{"compound": "dissociation of WOCl into WO and Cl in the gas phase", "method": "r²SCAN-D4//ωB97X-D3(BJ)", "remark": "not checked against measurements; a ground state's spin is unsure", "BDE(0 K) [eV]": 4.97}
{"compound": "Lu + OH dissociation channel of the isolated Lu(OH) molecule", "method": "PBE0-D3(BJ)//ωB97X-D3(BJ)", "remark": "not checked against measurements; an atom's spin-orbit lowering may be too small", "BDE(0 K) [eV]": 5.84}